{"formula": "Hf3Zr3GaSb2", "sg": "P-62m", "case": "(10-10) surface, 6.5 Å film", "xc": "r2SCAN", "calculated E_gap [eV]": 0.00}